At the DFT (PBEsol) level, Ga3AlO6 (Cm) (+3.6% uniaxial strain along [100], other dimensions held) shows a mean distance to the nearest neighbour of 1.874 Å, a shortest distance from Ga to its first shell of neighbours of 1.848 Å and a longest distance from Ga to its first shell of neighbours of 2.081 Å.
According to DFT-LDA, BaSrZr2O6 (Amm2) has a computed band gap of 3.18 eV.
At the DFT (PBE) level, ZrSSe (P3m1) (+2.4% uniaxial strain along [11-20]) shows a computed smallest direct gap of 1.036 eV.
At the r2SCAN+rVV10 level, body-centered tetragonal zinc monoxide shows a shear modulus (Hill average) of 32.57 GPa, a Young's modulus (Hill average) of 90.69 GPa, an energy relative to the zinc blende structure of 29.53 meV/atom, a Poisson's ratio (Hill average) of 0.392 and a longitudinal speed of sound in a polycrystal of 5.764 km/s. Measurements on ZnO (P63mc) find a Poisson's ratio of 0.358 (single crystal) and a longitudinal speed of sound of 6.4 km/s (300 K). Measurements on ZnO (wurtzite, P63mc) find a shear modulus of 44 GPa (ceramic) and a Young's modulus of 124 GPa (Voigt average from measured single-crystal stiffnesses).